DFT results

[r²SCAN] ZrV2O6Cl2 [P-3m1, #164]: volumetric mass density = 3.01 g/cc, energy relative to the most stable decomposition products = -19 meV/atom, atomisation energy per atom = 5.77 eV atom⁻¹
[r2SCAN+rVV10] ScNHI [Cmcm, #63]: volumetric mass density = 3.93 g/cc, energy relative to the most stable decomposition products = 72 meV/atom, atomisation energy per atom = 4.53 eV atom⁻¹
[r²SCAN] SmBiB2O6 [P-1, #2]: volumetric mass density = 6.72 g/cc, energy relative to the most stable decomposition products = 16 meV/atom
[r2SCAN+rVV10] Sr4ON2 [R-3m, #166]: volumetric mass density = 4.21 g/cc, energy relative to the most stable decomposition products = 77 meV/atom, atomisation energy per atom = 4.20 eV atom⁻¹, DOS at EF = 0.36 per eV per atom
[r2SCAN+rVV10] Ag2PtBr6 (silver platinum bromide) [C2/m, #12]: volumetric mass density = 6.23 g/cc, atomisation energy per atom = 2.75 eV atom⁻¹
[r²SCAN] LiAgPdCl6 (lithium silver palladium chloride) [P312, #149]: volumetric mass density = 3.79 g/cc, atomisation energy per atom = 2.69 eV atom⁻¹
[r²SCAN] MoGa4 intermetallic [Im-3m, #229]: volumetric mass density = 6.26 g/cc, atomisation energy per atom = 3.57 eV atom⁻¹, DOS at EF = 0.042 per eV per atom
[r²SCAN] Li2PdGe [Fm-3m]: volumetric mass density = 6.00 g/cc, energy relative to the most stable decomposition products = 172 meV/atom, atomisation energy per atom = 3.16 eV atom⁻¹, DOS at EF = 0.30 per eV per atom